| Formula | Space group | Theory | Remark | Result | measured |
|---|---|---|---|---|---|
| I-42d CdGeAs2(100) deposited on Pm-3m BaSnO3(100), coincidence cell 2 | - | r²SCAN+rVV10 | - | work of separation (WoS) 1.31 J/m2; closest atomic contact across the interface 1.80 Å; dipole potential step across the interface -0.0243 eV | - |
| Im-3m Ta(100) deposited on Pnma SrGd2O4(001) | - | r²SCAN+rVV10 | this method failed a lab check: work of separation | work of separation (WoS) 2.06 J/m2 | - |
| a-Nd0.9Zr0.1O1.13N0.28 gate dielectric on GaN | - | r²SCAN with hybrid band edges | a learned potential made the glass; 4f levels left out | valence band offset (barrier for holes) -0.464 eV | - |
| I4_1md NbAs(103) contact to P-4m2 AlGaAs2(100) [zincblende (110)], coincidence cell 2 | - | r²SCAN+rVV10 with HSE06 band edges | this method failed a lab check: a barrier's change between two metals on one substrate | Schottky barrier Φn 0.979 eV; Schottky barrier Φp 0.771 eV | - |
| F-43m SiGe(110) on I-42d CuAlS2(101) | - | r²SCAN+rVV10 | - | work of separation (WoS) 1.27 J/m2; closest atomic contact across the interface 2.23 Å; dipole potential step across the interface 0.103 eV | - |
| Fm-3m Al(100) on P4/nmm LaCuOSe(102) | - | r²SCAN+rVV10 with HSE06 band edges | this method failed a lab check: a barrier's change between two metals on one substrate | Schottky barrier Φn 1.45 eV; Schottky barrier Φp 1.18 eV | - |
| P-43m Cu3TaSe4(110) on P63/mmc LiO(11-20) | - | r²SCAN+rVV10 with HSE06 band edges | - | valence band offset (Cu3TaSe4 relative to LiO) 1.44 eV; conduction band offset (Cu3TaSe4 relative to LiO) -0.525 eV | - |
| P4/mbm Ta3B2(100) contact to Fm-3m Li2Te(110) | - | r²SCAN+rVV10 with HSE06 band edges | this method failed a lab check: a barrier's change between two metals on one substrate | Schottky barrier Φn 1.03 eV; Schottky barrier Φp 1.89 eV | - |
| P6_3/mmc BN(0001)/C2/m In2Ge2O7(010) heterojunction | - | r²SCAN+rVV10 with HSE06 band edges | - | valence band offset (BN relative to In2Ge2O7) 0.890 eV; conduction band offset (BN relative to In2Ge2O7) 2.53 eV | - |
| film of W(110) on anti-CdI2-type Nb2C(01−12) | - | r²SCAN+rVV10 | - | interfacial cleavage energy 4.19 J/m2; metal–substrate work of adhesion Wa (not exceeding 2σ_metal) 4.19 J/m2; wetting angle 85.9 °; interfacial distance 1.77 Å | - |
| Fm-3m Ag(111) deposited on Pm-3m ThRh3(111) | - | r²SCAN+rVV10 | - | work of separation (WoS) 2.80 J/m2; closest atomic contact across the interface 2.82 Å; work function difference (Ag minus ThRh3) 0.527 eV | - |
| monolayer In2Se3-oct stacked on monolayer GaSe | - | HSE06 with r²SCAN's spin-orbit shift | - | calculated band gap Eg of GaSe 2.98 eV; calculated band gap Eg of In2Se3-oct 1.50 eV | - |
| Pnnm OsAs2(101) deposited on Pnnm RuAs2(101) | - | r²SCAN+rVV10 | - | work of separation (WoS) 3.44 J/m2; closest atomic contact across the interface 2.47 Å; dipole potential step across the interface 0.0694 eV | - |
| P4/nmm SrTiN2(001) on I4/mmm Sr2TiO4(001) | - | r²SCAN+rVV10 with HSE06 band edges | - | valence band offset (SrTiN2 relative to Sr2TiO4) 1.87 eV; conduction band offset (SrTiN2 relative to Sr2TiO4) 0.256 eV | - |
| Sr2PdSn6 | Cmce | r²SCAN | - | magnetic moment 0.0 Bohr magnetons per atom | - |
| C2/c NdNbO4(110)/Fd-3m Si(111) heterojunction, coincidence cell 2 | - | r²SCAN+rVV10 with HSE06 band edges | 4f levels left out | valence band offset (NdNbO4 relative to Si) -2.60 eV; conduction band offset (NdNbO4 relative to Si) 1.47 eV | - |
| GaSb/HgxMg1−xSe (x = 0.4375) heterojunction on a (110) GaSb substrate | - | HSE06 + SOC | this method failed a lab check: barrier for electrons | conduction band offset (Hg0.4375Mg0.5625Se relative to GaSb) -0.632 eV | - |
| P63/mmc Ta2AlC(0001) on F-43m BAs(110) | - | r²SCAN+rVV10 | - | closest atomic contact across the interface 2.26 Å; dipole potential step across the interface 0.331 eV | - |
| Fm-3m Yb(100) deposited on I-4 Ti3Ge(100) | - | r²SCAN+rVV10 | - | work of separation (WoS) 2.39 J/m2; closest atomic contact across the interface 2.97 Å; work function difference (Yb minus Ti3Ge) -0.792 eV | - |
| CH on MoSe2 | - | r²SCAN+rVV10 | - | interfacial binding energy (Eb) 15.3 meV Å⁻²; interlayer distance 2.84 Å; interlayer dipole step -0.0953 eV | - |
| Si(111) covered by Sc | - | r²SCAN with HSE06 band edges | - | Schottky barrier Φn 0.184 eV; Schottky barrier Φp 0.935 eV | Sc on Si: Schottky barrier for electrons = 0.3 eV (lightly doped n-type, diode saturation current); Sc on Si (amorphous, a-Si:H): Schottky barrier for holes = 0.97 eV (film, hydrogenated amorphous Si, p-type, no intentional insulating layer, dark I-V) |
| MoTeSe on MoSSe | - | r²SCAN+rVV10 | - | interfacial binding energy (Eb) 17.5 meV Å⁻²; interlayer distance 3.53 Å; interlayer dipole step 0.0380 eV | - |
| monolayer Bi2Se3 on VTe2 | - | r²SCAN+rVV10 with HSE06 band edges | this method failed a lab check: a barrier's change between two contacts, against spectra | Schottky barrier Φp 1.37 eV | - |
| I4/mmm In(001) on Fm-3m Co(100), fit 2 | - | r²SCAN+rVV10 | - | work of separation (WoS) 2.29 J/m2; closest atomic contact across the interface 2.58 Å; work function difference (In minus Co) -0.427 eV | - |